Calculated properties

Calculations on ScSnO₂ (R3̄m) with r2SCAN meta-GGA yield an energy of the cheapest swap of two unlike atoms of 2.44 eV.

With r2SCAN meta-GGA, we obtain for CuInZrS₃ (Cmcm) (elements: metals) an energy of the cheapest swap of two unlike atoms of 1.91 eV.

With r2SCAN meta-GGA, we obtain for Co7Al3 (C2/m) an energy of the cheapest swap of two unlike atoms of 0.02 eV.

Calculations on ThSiC₂ (P2₁/c) (elements: metals) with r2SCAN meta-GGA yield an energy of the cheapest swap of two unlike atoms of 4.00 eV.

With r2SCAN meta-GGA, we obtain for Ti₂RuSn (F4̄3m) (elements: metals) an energy of the cheapest swap of two unlike atoms of 0.81 eV.

Calculations on Ca₃Ga₂ (P4₂/mnm) (elements: metals) with r2SCAN meta-GGA yield an energy of the cheapest swap of two unlike atoms of 1.07 eV.

Calculations on La₂Co₆Al₂₇ (R3̄m) (elements: metals) with r2SCAN meta-GGA (remark: another defect is cheaper) yield an energy of the cheapest swap of two unlike atoms of 3.47 eV.

With r2SCAN meta-GGA, we obtain for Cs2CuGaBi2 (P42/m) (elements: metals) (remark: another defect is cheaper) an energy of the cheapest swap of two unlike atoms of 1.04 eV.

Calculations on KTP-type KSnO(AsO₄) with r2SCAN meta-GGA yield an energy of the cheapest swap of two unlike atoms of 2.56 eV.

With r2SCAN meta-GGA, we obtain for Ag₂Hg₂InV₃O₁₂ (Cc) (elements: metals) an energy of the cheapest swap of two unlike atoms of 0.17 eV.

With r2SCAN meta-GGA, we obtain for orthorhombic nickel monogermanide (Pnma) (elements: metals) (remark: another defect is cheaper) an energy of the cheapest swap of two unlike atoms of 2.62 eV.

Calculations on FeAlN (P4/mmm) (elements: metals) with r2SCAN meta-GGA yield an energy of the cheapest swap of two unlike atoms of 0.42 eV.